hydroxylated m-HfO2(-111) with terminal and bridging OH coverages of 2.3 and 2.3 nm⁻², N atom (in C7H11NZr; bonded to 2 C and Zr, and to Hf of the surface) of the adsorbed product of the step O-H* + O-Zr(C5H5)(NMe2)2* → (O)2Zr(C5H5)(NMe2)* + HNMe2 (earlier: ZrCp(NMe2)3 binds at O-H and loses NMe2 as HNMe2), coverage 0.76 per nm² | PBEsol ΔSCF on r2SCAN+rVV10 geometries (remark: its lab check passed, but had no case like this; the product may have lower forms) | N 1s core ionization energy (relative to the vacuum level of the surface with no adsorbate, calibrated using one experimental peak): 403.18 eV